Computed values

formula, space group, system, theory, enthalpy of solution of Si substituting for C [eV], solution energy of Si on the C site at saturation [eV], change in supercell volume on replacing one carbon atom with silicon [Å³]
Hf4NbC5, R-3m, dilute limit of Si doping, r²SCAN, 2.75, 3.12, 11.7
Zr4GaC2, Cmcm, dilute limit of Si doping, r²SCAN, -0.12, 1.72, 14.5